First-principles data

Crystal  Space group  Case  Functional  Binding energy from the valence band top [eV]  Binding energy shift [eV]  Initial state part of the shift [eV]  Screening part of the shift [eV]
BiSbTe3  P2/m  Sb 3d core level, reference: antimony, in space group 166  r2SCAN  528.61  0.41  0.14  0.26
Sr4Nb2O9  P63/m  Nb 3d core level, reference: niobium, in space group 229  r2SCAN  204.44  2.14  0.02  2.12